[r2SCAN with semicore states] amorphous InGaZnO4, Zn atom (bonded to 4 O at 1.86 to 2.11 Å), defect-free, quenched sample 7 (remark: such values missed their lab check; a learned potential made the glass): electric quadrupole interaction constant C_Q(⁶⁷Zn) = -29.6 MHz